DFT results

- (101) face of low cristobalite (SiO₂) bearing 4.9 F atoms per nm², etch step (*O)3SiF + CF4(g) → (*O)2SiF2 + *OCF3 (CF4 breaking the Si-O back bond), 1.63 nm² cell: r2SCAN+rVV10 (remark: not checked against measurements) initial-state adsorption energy E_ad (negative for binding) -0.24 eV, E_rxn (product minus isolated reactants) 0.38 eV
- bare Si(100), with buckled dimers (p(2×2)), etch step CH3Cl(g) → CH3 (on 1 Si) + Cl (on 1 Si) (CH3Cl breaking its C-Cl bond), 1.18 nm² cell: RPBE//r2SCAN+rVV10 (remark: not checked against measurements) binding energy of the reactant on the surface before reaction (negative if bound) 0.00 eV, energy change from the separated reactants to the product -2.55 eV